Calculated properties

- Zn3Co2Hf3 in Cmcm, no. 63: r2SCAN site magnetic moment (max.) 0.97 μ_B, μ0M 0.00 T, Fermi-level spin polarization magnitude 0.00 %, energy advantage of parallel spin alignment over the best alternative arrangement -22 meV per magnetic atom
- Cmc21 Ag2GeS3(100) on I-42d CuAlS2(101): r2SCAN+rVV10 work of interfacial separation 0.464 J/m², shortest interfacial contact distance 2.21 Å, interface dipole (ID) -0.107 eV
- P6/mmm TaB2(0001) on R-3m MgAl2Se4(0001): r2SCAN+rVV10 shortest interfacial contact distance 2.61 Å, interface dipole (ID) 1.34 eV
- interface between palladium(001) and ζ-Fe2N-type dimolybdenum carbide (111): r2SCAN+rVV10 work of separation (WoS) 4.04 J/m², interfacial work of adhesion (bounded above by 2γ of the metal) 4.04 J/m², contact angle 22.0 deg, interfacial distance 1.39 Å